{"compound": "Cr interstitial within a freestanding 2H-MoSe2 monolayer", "method": "r2SCAN+rVV10 + spin-orbit coupling", "remark": "the same atoms are lower as another defect; such values missed their lab check", "transition level above valence band (0/-1) [eV]": 1.38, "transition level below conduction band (0/-1) [eV]": 0.08, "transition level relative to the vacuum level (0/-1) [eV]": -4.10}
{"compound": "rutile tin dioxide", "space_group": "P4_2/mnm, #136", "system": "W_i center", "method": "DD-RSH-CAM", "remark": "a lower state may be missing; spin-orbit coupling matters here, and is left out; less sure for a partly filled d or f shell; the host's gap may be too wide; this method missed its lab check", "transition level above valence band (+4/+3) [eV]": 3.06, "transition level below conduction band (+4/+3) [eV]": 1.09}
{"compound": "cubic cadmium sulfide", "space_group": "F-43m, #216", "system": "Fe_Cd center", "method": "HSE06 hybrid DFT", "remark": "less sure for a partly filled d or f shell; this method missed its lab check", "transition level above valence band (+1/0) [eV]": 0.74, "transition level below conduction band (+1/0) [eV]": 1.37}
{"compound": "cubic perovskite strontium titanate", "system": "P_Ti center", "method": "DD-RSH-CAM", "remark": "this method missed its lab check", "transition level above valence band (+1/-1) [eV]": 4.12, "transition level below conduction band (+1/-1) [eV]": 0.15}
{"compound": "A-type lanthanum oxide", "system": "lanthanum-site vanadium", "method": "HSE06 hybrid DFT", "remark": "less sure for a partly filled d or f shell; r2SCAN misplaces the host's 4f levels; the host's gap may be too narrow; this method missed its lab check", "transition level above valence band (+2/+1) [eV]": 2.47, "transition level below conduction band (+2/+1) [eV]": 2.81, "transition level above valence band (+1/0) [eV]": 3.02, "transition level below conduction band (+1/0) [eV]": 2.25, "transition level above valence band (0/-1) [eV]": 4.29, "transition level below conduction band (0/-1) [eV]": 0.99}
{"compound": "3R-MoS2", "space_group": "R3m", "system": "interstitial Na", "method": "HSE06 + a hydrogenic model with r2SCAN's band mass", "remark": "a lower state may be missing; this method missed its lab check", "transition level above valence band (+1/0) [eV]": 1.26, "transition level below conduction band (+1/0) [eV]": 0.08}
{"compound": "Zn_Sn in free-standing puckered monolayer SnSe", "method": "HSE06 hybrid DFT", "remark": "the defect holds the carrier little better than the perfect sheet does; such values missed their lab check", "transition level above valence band (0/-2) [eV]": 1.63, "transition level below conduction band (0/-2) [eV]": -0.03, "transition level relative to the vacuum level (0/-2) [eV]": -3.14}
{"compound": "zinc-blende boron phosphide", "system": "Ni_i center", "method": "DD-RSH-CAM", "remark": "a lower state may be missing; less sure for a partly filled d or f shell; this method missed its lab check", "transition level above valence band (+1/0) [eV]": 1.10, "transition level below conduction band (+1/0) [eV]": 0.85}
{"compound": "alpha-alumina", "space_group": "R-3c, #167", "system": "S_O center, μ_tot(q = +1) = 1 μB, μ_tot(q = 0) = 0 μB", "method": "HISS", "remark": "one charge is never the lowest (negative U); this method missed its lab check", "transition level above valence band (+1/0) [eV]": 2.28, "transition level below conduction band (+1/0) [eV]": 7.16}
{"compound": "germanium-I", "system": "Li_i center", "method": "DD-RSH-CAM + a hydrogenic model with r2SCAN's band mass", "remark": "an unsure finite-size correction; a lower state may be missing; spin-orbit coupling matters here, and is left out; too shallow, from the light mass at Γ; this method missed its lab check", "transition level above valence band (+1/0) [eV]": 0.71, "transition level below conduction band (+1/0) [eV]": 0.00, "experiment": "Ge (Fd-3m): defect level below the conduction band 9.89 meV (for Li, interstitial donor), defect level below the conduction band 0.0093 eV (for Li, donor, interstitial, dilute limit)"}
{"compound": "wurtzite AlN", "space_group": "P63mc", "system": "Cl on N's site, in its lowest form at each charge", "method": "HSE06 hybrid DFT", "remark": "not checked against measurements", "transition level above valence band (+1/0) [eV]": 5.09, "pressure coefficient of the transition level's height above the valence band (+1/0) [meV/GPa]": -8, "pressure coefficient of the transition level's depth below the conduction band (+1/0) [meV/GPa]": 51}
{"compound": "HfZrO4", "space_group": "P21", "system": "Ga on Hf's site, an ordered alloy", "method": "r2SCAN with HSE06 band edges", "remark": "the host's gap may be too narrow; the carriers probably lie mostly on the host's atoms; this method missed its lab check", "transition level above valence band (+1/-1) [eV]": 1.03, "transition level below conduction band (+1/-1) [eV]": 4.67}